DFT results

Task: estimate the DFT-r2SCAN result for a S-for-O substitution in La4O in R-3m (1-in-7 replacement).
Answer: substitution energy 1.57 eV

Task: estimate the DFT (LDA) result for Ca substituting for Ta in 2H-TaSe2 in P63/mmc (1 in 8) (remark: doubtful: it includes the strain energy of another functional's geometry).
Answer: substitution energy 0.50 eV

Task: estimate the DFT-PBEsol result for an As-for-O substitution in rutile-type iridium oxide (1-in-16 replacement).
Answer: substitution energy 4.07 eV

Q: What does r²SCAN+rVV10 give for a Pb-for-Ni substitution in wolframite nickel tungstate (1-in-4 replacement) (remark: not the ground state)?
A: The substitution energy is 1.36 eV.